First-principles data

DFT-r2SCAN predicts that MgTi3Pt4 (space group Pmma, no. 51) has a shortest Ti–Pt bond length of 2.74 angstrom and a shortest Mg–Pt bond length of 2.75 angstrom.
r2SCAN+rVV10 gives Cd5GeCl12 (space group C2/m, no. 12) a shortest Cd–Cl bond length of 2.64 angstrom and a shortest Ge–Cl bond length of 2.68 angstrom.
r2SCAN+rVV10 predicts that C16H18FN (space group C2, no. 5) has a shortest C–H bond length of 1.08 angstrom, a shortest C–N bond length of 1.29 angstrom, a shortest C–C bond length of 1.35 angstrom and a shortest C–F bond length of 1.35 angstrom.
r2SCAN+U predicts that CrTi2V3(PO4)6 (space group P1, no. 1) has a shortest P–O bond length of 1.49 angstrom, a shortest Cr–O bond length of 1.92 angstrom, a shortest V–O bond length of 1.92 angstrom and a shortest Ti–O bond length of 2.04 angstrom.